Computed values

Calculations on orthorhombic Sb2GeO5 (No. 36) with PBE (remark: doubtful) yield a CBM effective mass of 1.14 m₀.